DFT results

1. the reaction cyclo[C(CH2CH3)(SiCl2)CHCHCHCH]* → cyclo[C(CH2CH3)(SiCl)CHCHCHCH]* + Cl* on Co/Si-terminated CoSi2(110): r2SCAN+rVV10//rev-vdW-DF2 (remark: the same calculation in rev-vdW-DF2 missed its lab check) transition-state energy relative to the adsorbed reactant 0.36 eV
2. α-cristobalite SiO2(101) with 4.9 single silanols per nm², band of the Si-O stretch of OH bonded to Hf and Si (mixed with the Si-O stretch of OH bonded to Ga and Si; one mode per cell) at the reacting site after the step Ga-O-H* + HfCl4 → Ga-O-HfCl3* + HCl (earlier: GaMe3 binds at O-H and loses Me as CH4, then H2O replaces the grafted group's Me with OH, releasing CH4 (twice)), 1.6 nm² cell: rev-vdW-DF2 (remark: not checked against measurements; the product may have lower forms) absolute IR intensity A per cell (E-field perpendicular to the surface) 81 km/mol